Rh5Ni2 (I4/mmm, #139), P = 8 GPa
functional: PBEsol
change in cell volume: -2.781 %

MgScTi4Co6 (I4/mmm, #139), P = 10 GPa
functional: PBEsol
change in cell volume: -5.816 %

PbSn2ZnTe4 (P4mm, #99), P = 4 GPa
functional: r2SCAN
change in cell volume: -8.301 %

1T-Nb2CS2 (P-3m1), at 0.5 GPa
functional: r2SCAN+D3(BJ)
change in cell volume: -0.739 %

tetragonal CrB (I41/amd), at 10 GPa
functional: r2SCAN
change in cell volume: -2.845 %

Si4CSn3 (R3m, #160), P = 1 GPa
functional: r2SCAN
change in cell volume: -1.375 %

As2SSe2 (R-3m, #166), P = 8 GPa
functional: r2SCAN+D3(BJ)
change in cell volume: -11.94 %

tetragonal SiS2 (I-42d), at 6 GPa
functional: HSE06
change in cell volume: -15.10 %